Computed values

Q: What does optB88-vdW//rev-vdW-DF2 give for dissociation of one (CH3)3CN ligand from adsorbed Mo((CH3)3CN)2(N(CH3)2)2, giving Mo((CH3)3CN)(N(CH3)2)2* and (CH3)3CN*, on Mo(110) at a CO precoverage of 9.1 nm⁻² (surface cell area 1.75 nm²) (remark: the same calculation in rev-vdW-DF2 missed its lab check on clean surfaces' barriers; the barrier may be far too high, as the path may not begin at the reactant's lowest pose; the layer rearranges into a higher form than its reference, and a lower one may exist; only an estimate, as no saddle converged; it binds differently on the clean surface)?
A: The ΔEa,app (covered − clean), with gas-phase reference states is 6.25 eV.

Task: estimate the HISS result for nitrogen vacancy near the Si3N4/Si(001) interface (2.1 Å from interface 1 on the amorphous Si3N4 side) (remark: one site in one model; one charge is only metastable; the same calculation in HSE06 missed its lab check).
Answer: (0/-1) charge transition level above the Si VBM 1.70 eV

Task: estimate the r²SCAN ΔSCF on r²SCAN+rVV10 geometries result for a C atom (bonded to 3 H and B; one of 2 alike) of intact adsorbed BMe3 on OH-terminated m-HfO2(-111) (terminal OH: 2.3 nm⁻², bridging OH: 2.3 nm⁻²) (areal coverage of 0.76 per square nanometer) (remark: its lab check passed, but had no case like this).
Answer: EB(C 1s) (adsorbate-free surface E_vac = 0, calibrated to one experimental line) 287.92 eV

Q: What does HISS give for vanadium (V, which isn't a vacancy) on Al's site in wurtzite AlN (P63mc) (net spin 0 μB at charge +2 and 1 μB at charge +1) (remark: such values missed their lab check)?
A: The E(q = +2, Req of q = +1) − E(q = +2, Req of q = +2) is 0.87 eV, the HR factor, q = +2, starting at the q = +1 geometry is 9.6, the effective phonon frequency ħΩ for charge state +2 in the +2/+1 configuration coordinate diagram is 86 meV, the E(q = +1, Req of q = +2) − E(q = +1, Req of q = +1) is 0.90 eV, the HR factor, q = +1, starting at the q = +2 geometry is 10 and the effective phonon frequency ħΩ for charge state +1 in the +2/+1 configuration coordinate diagram is 83 meV.